Calculated properties

| Formula | Symmetry | System | Theory | Result |
|---|---|---|---|---|
| LiI | P63/mmc | - | Boltzmann equation in r2SCAN+rVV10 | average phonon broadening relative to mode frequency at room temperature from the BTE with the r2SCAN functional 24.17 % |
| monoclinic Cr₂MgSe₄ | C2/m, no. 12 | temperature: 300 | Boltzmann equation in r2SCAN | average phonon broadening relative to mode frequency at room temperature from the BTE with the r2SCAN functional 1.24 %; off-diagonal share of the lattice thermal conductivity at room temperature from r2SCAN Boltzmann transport 2.08 % |
| cubic Ni₃Sb₄Zr₃ | I-43d, no. 220 | - | Boltzmann equation in r2SCAN | average phonon broadening relative to mode frequency at room temperature from the BTE with the r2SCAN functional 0.75 % |
| dmitryivanovite (Al₂CaO₄) | - | temperature: 300 | Boltzmann equation in r2SCAN | average phonon broadening relative to mode frequency at room temperature from the BTE with the r2SCAN functional 2.12 %; off-diagonal share of the lattice thermal conductivity at room temperature from r2SCAN Boltzmann transport 29.80 % |